First-principles data

DFT-HSE06 predicts that BiMoN₃ (space group Ama2, #40) has an a-axis lattice constant of 3.762 Å, a b of 14.39 Å, a lattice parameter c of 5.700 Å, a theoretical density of 7.465 g/cm3, a mean nearest-neighbour distance of 1.932 Å and a minimum first-shell coordination distance d_min of N of 1.771 Å. r2SCAN+rVV10 predicts that CuAg₃Mo₂Te₈ (space group F222, #22) ((010) plane strained biaxially by +1%) has an a-axis lattice constant of 11.97 Å, a b of 11.94 Å, a lattice parameter c of 12.27 Å, a theoretical density of 6.056 g/cm3, a mean nearest-neighbour distance of 2.610 Å and a minimum first-shell coordination distance d_min of Ag of 2.733 Å.